1. La4ScMg5 (P4/mmm): r2SCAN (remark: metallic, and in good metals electrons carry most of the heat) B/G 1.76, longitudinal speed of sound 3.98 km s⁻¹, transverse speed of sound 2.26 km s⁻¹, average acoustic velocity 2.52 km s⁻¹, θ_Debye 242 K, minimum lattice thermal conductivity κ_min 0.49 W/m-K
2. TiRuRhSn (F-43m): r2SCAN mean net atomic charge of Ti from Bader analysis 1.48 e, mean net atomic charge of Ru from Bader analysis -0.96 e, mean net atomic charge of Rh from Bader analysis -0.97 e, mean net atomic charge of Sn from Bader analysis 0.44 e
3. SrWON2 (Pmc21): r2SCAN a-axis hole mass m_h,a 1.0 mₑ, c-axis hole effective mass 1.5 mₑ, b-axis hole effective mass 1.5 mₑ
4. Ti2Rh2Au (P4/mbm): r2SCAN occupation n_3d per Ti atom 2.8, centroid of the occupied Ti 3d PDOS (E_F = 0) -2.33 eV, occupation n_4d per Rh atom 8.3, centroid of the occupied Rh 4d PDOS (E_F = 0) -3.08 eV, occupation n_5d per Au atom 9.6, centroid of the occupied Au 5d PDOS (E_F = 0) -4.74 eV
5. zirconium silicon selenide (P4/nmm): r2SCAN C_abs/V of a small sphere in water (400–700 nm) 11 μm²/μm³, C_abs/V of a small sphere in water (700–1350 nm) 7.3 μm²/μm³
6. CaCoN3 (Pmma): r2SCAN density of states at the Fermi level 0.27 per eV per atom
7. Na3Tl5 (I4/mmm): r2SCAN shortest Na–Na distance 3.38 Å, shortest Na–Tl bond length 3.38 Å, shortest Tl–Tl distance 3.38 Å
8. Y3TaPt12 (P4/mmm): r2SCAN calculated band gap in the presence of spin-orbit coupling 0.00 eV
9. Rb2NaIrO6 (Fm-3m), Ir-193 Mossbauer data: r2SCAN δ(Ir) relative to metallic Ir 3.29 mm/s, quadrupole splitting ΔE_Q of Ir 0.00 mm/s
10. CaLaAgTeSe2 (Cmcm): r2SCAN+rVV10 energy separation ΔE to the next valence band 0.12 eV
11. Fe4Pd5Cu (P4/mmm): r2SCAN formation enthalpy -0.12 eV atom⁻¹
12. NbV2Ru (Fm-3m), Ru-99 Mossbauer data: r2SCAN δ(Ru) relative to metallic Ru 0.19 mm/s, Ru Mössbauer quadrupole coupling constant e²qQ 0.00 mm/s